crystal & space group & case & method & remark & isotropic hyperfine coupling constant a$_{iso}$ for ¹¹⁵In [MHz] & ¹¹⁵In dipolar hyperfine coupling T (A∥ = A$_{iso}$ + 2T) [MHz] \\
\hline
bixbyite indium oxide & Ia$\bar{3}$ & pair made of substitutional N on the O site and substitutional Zn on the In site (N$_{O}$–Zn$_{In}$), charge -1, spin 1/2, on the In site with 6 O at a mean 2.19 Å, about C1 symmetry, nucleus: In with 5 O at 2.15 to 2.28 Å and 1 N at 2.16 Å, 2.16 Å from the atom with the most spin & PBEsol on HSE06 geometries & the isotropic part lacks core polarization & -190 & -2.69 \\